Calculated properties

At the rev-vdW-DF2 on r2SCAN+rVV10 geometries level, one N atom on suspended monolayer hexagonal BN with a single B vacancy, its 3 rim atoms substituted with O (remark: barely checked against measurements; bonds of the sheet break open; a lower state that displaces an atom of the sheet isn't counted) shows an energy relative to ½ N2 (at its deepest site) of 4.30 eV and an energy relative to an adatom on the pristine sheet (at its deepest site) of -0.30 eV.